According to PET-OMat-S+D3(BJ) (machine-learned potential), the (100) surface of Al5P3Sb2 [I-4m2] (6.1 Å film) has a surface energy of 0.92 J/m². According to rev-vdW-DF2, the (010) surface of SnSiO4 [Cmmm] (12.9 Å film) (remark: doubtful: it includes the strain energy of another functional's geometry) has a surface energy of 1.40 J/m². At the PBEsol level, a NiAs-type nickel monotelluride(10-10) slab [#194] (3.4 Å film) shows a surface energy of 0.62 J/m². Experiment gives Ti (P63/mmc) a mean surface energy of 1.7 J/m². According to MEAM (force field), an α-titanium(11-20) slab (10.3 Å film) has a surface energy of 2.35 J/m². At the SevenNet-0+D3(BJ) (machine-learned potential) level, the (110) surface of thortveitite (Sc2Si2O7) [C2/m] (5.1 Å film) shows a surface energy of 1.22 J/m². According to r2SCAN, a Ga2In3P2As3(11-20) slab [#160] (6.2 Å film) has a surface energy of 0.70 J/m². At the revPBE+D3 level, the (11-20) surface of MgZnSe2 [P3m1] (6.2 Å film) (remark: doubtful: it includes the strain energy of another functional's geometry) shows a surface energy of 0.63 J/m². According to MACE-MPA-0 (machine-learned potential), a MnKCsH6(110) slab [#216] (9.0 Å film) has a surface energy of 0.26 J/m².